First-principles data

PBEsol run on orthorhombic NiBaO2 (Cmcm), +2.4% biaxial strain parallel to (100), zero out-of-plane strain (remark: doubtful) finished: direction-averaged hole mass mh (harmonic mean) = 1.387 m_e
PBEsol run on Mg5BeS3Se3 (P3m1) finished: direction-averaged hole mass mh (harmonic mean) = 0.700 m_e
TASK run on CSe2 (P42/mnm) (remark: doubtful) finished: direction-averaged hole mass mh (harmonic mean) = 1.184 m_e
r²SCAN run on ilmenite cadmium titanate (R-3) (remark: doubtful) finished: direction-averaged hole mass mh (harmonic mean) = 1.426 m_e